DFT results

ZrTiSe2Te2 in P3m1, at 1.5 GPa
functional: r2SCAN+D3(BJ)
density of states N(E) averaged over approximately E$_F$ ± 0.2 eV: 0.274 states/eV per atom

Ti$_2$SiMoC$_4$ in P3m1, -1% biaxial strain in the (0001) plane
functional: HSE06
density of states N(E) averaged over approximately E$_F$ ± 0.4 eV: 0.253 states/eV per atom

CsMg3ZnPAs2 in Pmm2, -1.5% biaxial strain in the (010) plane, other dimensions held
functional: GAM
conduction-band effective mass: 0.23 m0

strontium superoxide in P2/m
functional: r2SCAN+D3(BJ)
remark: doubtful: it includes the strain energy of another functional's geometry
E$_f$: -1.01 eV per atom

HgZn4SeTe4 in Cm
functional: HSE06
volume per atom: 28.8 A^3/atom

La3RhS2 in I4/mmm
functional: r²SCAN
calculated energy gap: 0.00 eV

FeVAs₂O₈F₂ in P1̄
functional: PET-OMat-S (machine-learned potential)
volume per atom: 13.2 A^3/atom

tin monocarbide in P3m1
functional: PBEsol
remark: doubtful
average high-frequency dielectric constant: 10.13
long-wavelength refractive index n$_∞$ averaged over polarisation directions: 3.183

C6H6S6 in P21/c, +1.6% uniaxial strain along [010]
functional: r2SCAN+D4
conduction-band effective mass: 1.59 m0

YCo$_2$Ge$_2$ in I4/mmm
functional: PET-OMat-S (machine-learned potential)
volume per atom: 15.9 A^3/atom

Pt$_4$CoNi$_5$ in P4/mmm
functional: PBEsol
volume per atom: 12.4 A^3/atom

Fe3Se4 in C2/m, -3% uniaxial strain along [100], other dimensions held
functional: LAK
density of states N(E) averaged over approximately E$_F$ ± 0.2 eV: 0.425 states/eV per atom
near-E$_F$ spin polarization: -3.34 %
largest local spin magnetic moment μ$_{spin}$: 2.195 μB
experimental value: unstrained Fe3Se4 (monoclinic, pseudo NiAs type, C2/m): ordered moment = 2.89 μB (powder, for Fe, 4.2 K, Fe(1) site, 2(c), neutron diffraction)